Calculated properties

With DFT-PBEsol, we obtain for ordered Mg0.75Cd0.25O (No. 221) (+1% (001) biaxial strain) an energy relative to the unstrained cell of 1.638 meV/atom and a mean in-plane stress, positive in tension of 2.615 GPa.
Calculations on Sc4In2GaAlN8 (Cm) (+1.5% uniaxial strain along [010]) with DFT (LDA) yield a hole mass (harmonic mean over directions) of 0.573 m_e.